DFT results

When a Zr atom (bonded to 3 N and 5 C, and to O of the surface) of intact adsorbed ZrCp(NMe2)3 on bare amorphous InGaZnO4 (coverage 0.86 per nm²) is calculated with r²SCAN ΔSCF on r²SCAN+rVV10 geometries (remark: its lab check passed, but had no case like this; one small patch, and a learned potential made the glass; its calibration, in a metal, may not carry over; at best metastable, as a reacted form is lower; less sure for a transition metal in a compound), the core-level Zr 3d5/2 binding energy (from the vacuum level of the adsorbate-free surface, calibrated to one measured line) is 186.84 eV.
When RhB in P63/mmc is calculated with r²SCAN (remark: not checked against measurements), the squared Drude plasma energy (along a) is 20.9 eV² and the squared Drude plasma energy (along c) is 28.0 eV².